orthorhombic titanium silicide (TiSi₂) [Cmcm], slip along [100] on the (001) plane, interlayer distance across the slip plane: 1.78 Å, short axis a, intermediate axis c, long axis b by LDA on r²SCAN geometries (remark: not checked against measurements) -> unstable SFE with out-of-plane relaxation only 2052 mJ/m²
a-Al₂O₃ with an OH site density of 7.2 sites/nm², reaction [C4H10O3P]* + Mo(PhEt)2 → [C4H10O3P]Mo(PhEt)* + PhEt (Mo(PhEt)2 = bis(ethylbenzene)molybdenum) at a full inhibitor layer of butylphosphonic acid (bound by BuPO3H2 + OH* → PC4H10O3* + H2O; 5.4 per nm²), lateral cell area 1.11 nm², under 10 Pa of gas by transition-state theory on optB88-vdW//r²SCAN+rVV10 (remark: not checked against measurements; crowded by its periodic images; from a constrained structure, not a true saddle; one patch of a glass that a learned potential made; the constraint may raise the top; the reference layer relaxed to a lower form; the slab has a lower form; with estimated vibrations) -> activation energy for reaction out of the adsorbed state from the Arrhenius equation at 250 °C 3.92 eV, log10 of the surface reaction rate constant relative to the adsorbed state, k in s⁻¹, T = 250 °C -25.6
Al-doped rutile TiO₂ with 2 Al replacing Ti and 1 O vacancy per 16 formula units, most stable configuration found, (101)-oriented film, +2% in-plane biaxial strain, P1 symmetry, axes of the ideal rutile cell by r²SCAN+rVV10 (remark: not checked against measurements; the rutile cell can't hold a distortion that may lower it; for one orientation of the dopants; the cell is polar, so this may be a frozen ferroelectric's response; undoped rutile TiO2 comes out much too soft; includes local shifts around the defects) -> ionic contribution to the polarization based on formal charges 8.2 μC/cm2
gas-phase abstraction Ru(dmbd)(CO)3 + H → Ru(CH3C(CH2)C(CH2)CH2)(CO)3 + H2, dmbd: 2,3-dimethylbutadiene by PW6B95-D3(BJ)//ωB97X-D3(BJ) (remark: the same calculation in ωB97M-V missed its lab check on activation energies) -> activation enthalpy ΔH‡ at 298 K for the doublet pathway from isolated reactants 22.6 kJ mol⁻¹
cleavage of iodine from surface-bound SiFI₂, with SiFI and I both staying adsorbed, on tetragonal WSi₂(112) terminated by silicon by harmonic transition-state theory on RPBE//rev-vdW-DF2 (remark: the surface itself rearranges) -> log10(k1/s⁻¹), forward step, T = 200 °C 12.2, log10(k1/s⁻¹), forward step, T = 300 °C 12.2, log10(k1/s⁻¹), forward step, T = 400 °C 12.2, log10 of the backward rate constant in site⁻¹ s⁻¹ at 300 °C and unit coverages 8.1
gas-phase reaction Ru(CH3)Cp(CO)2 → RuCp(CO)2 + CH3 by r²SCAN-D4//PBE0-D3(BJ) (remark: not checked against measurements) -> 298 K enthalpy of reaction 216.2 kJ mol⁻¹
Al adatom on Al/Pt-terminated fluorite PtAl2(110), bulk-terminated surface by DFT (PBEsol) (remark: the same calculation in r2SCAN missed its lab check on pure metals' adatoms; this ideal face wouldn't be stable in equilibrium) -> activation energy for migration along [1̄10] 0.80 eV, migration barrier across [1̄10] 1.66 eV
gas-phase reaction Si(nBu)(OMe)3 → Si(OMe)3 + nBu by a collision-limit estimate on ωB97M-V//PBE0-D3(BJ) (remark: not checked against measurements) -> upper bound on log10(k∞/s⁻¹) at 200 °C -23.6, upper bound on log10(k∞/s⁻¹) at 300 °C -15.9, upper bound on log10(k∞/s⁻¹) at 400 °C -10.5
the reaction Ir(hfac)(CO)* → Ir(CO)* + hfac* on Ir(111), hfac: hexafluoroacetylacetonate by RPBE//rev-vdW-DF2 (remark: this method puts whole depositions too far uphill) -> reaction energy with each species adsorbed separately 0.34 eV
HCl precursor or reactant on an unpassivated β-Si₃N₄(0001) surface, coverage 0.67 per nm², reacted: split into Cl (on Si) and H (on N), 1 Cl-H bond opened by ωB97M-V//r²SCAN+rVV10 (remark: not checked against measurements; the surface is metastable, as it has a lower form; other products may be lower) -> energy of reactive adsorption from the gas phase, negative for exothermic adsorption -3.65 eV
As-doped 4H-SiC (P6₃mc, 1.0×10²¹ cm⁻³, 2.08% of C sites substituted), ordered array of neutral impurities on hexagonal (h) sites, 4 nearest-neighbor Si, pure host's r2SCAN lattice, local symmetry 3m, spin-orbit coupling neglected by HSE06 on r²SCAN geometries (remark: this method missed its lab check; another form is close in energy, and other methods may prefer it; the Fermi level is uncertain) -> EF relative to the VB edge 3.304 eV
amorphous indium gallium zinc oxide with an atomic ratio of In:Ga:Zn = 2:2:1, O atom (of a hydroxyl; neighbours Ga at 2.06 Å (which has 5 O), Zn at 2.09 Å (5 O), Zn at 2.10 Å (4 O); H at 0.992 Å; 0.99 Å from the defect) at interstitial H (charge -1; as a hydroxyl; nearest metals Zn at 2.5 Å, Ga at 2.5 Å, In at 2.8 Å, Zn at 2.8 Å and In at 3.0 Å) by r²SCAN ΔSCF (remark: a learned potential made the glass; metals trap two of the electrons, and in HSE06 such forms are almost never as stable as charge +1; without the cell's charged background, about 0.2 eV higher per unit of positive charge) -> ΔBE(O 1s) relative to the O mean in the defect-free film 0.97 eV
bridged organosilica glass (SiCOH) with 25% CH₂ and 75% O bridges (simulated as Si₃₂C₁₆O₄₈H₃₂), reaction Si-O + HBr → Si-Br + H-O of one molecule with one Si-O bond, one bond chosen for a low TS, 1.63 Å long, coordination 3 O + 1 C at the attacked Si and 2 Si at the leaving O, angle at that O 130° by r²SCAN+rVV10 (remark: the glass is a bond-switching model; the attacked bond doesn't fully break) -> ΔE_ZPE for the reaction (starting from the free gas and the empty glass) 0.14 eV
one Sb atom on suspended single-layer 1T-HfS₂ with a closest-spaced pair of V_S, one per face by RPBE on r²SCAN+rVV10 geometries (remark: not checked against measurements; may not be converged; leaving the opening costs more) -> through-plane migration barrier across the sheet from the landing site 2.23 eV
tetragonal intermetallic TiAl [P4/mmm], hydrogen trapped by the aluminum vacancy, H in 4-fold Ti coordination by PBEsol on rescaled r²SCAN geometries (remark: not checked against measurements; run without spin, though r2SCAN would give the crystal moments) -> vacancy trapping energy of interstitial hydrogen neglecting zero-point energy (positive when trapping is favorable) 0.61 eV, zero-point-corrected vacancy binding energy E_bind of interstitial H (ZPE from r2SCAN, positive when binding is favorable) 0.61 eV
(NH₂ + H)/AlN(101̄0) at full coverage (one NH₂ atop each surface Al, one H atop each surface N), band of the scissor of NH2 bonded to Al (one mode per cell) at the reacting site after the step N-H* + Hf(NEtMe)4 → N-Hf(NEtMe)3* + HNEtMe, A_cell = 0.9 nm² by rev-vdW-DF2 (remark: the product may have lower forms) -> band position (harmonic approximation) 1520 cm-1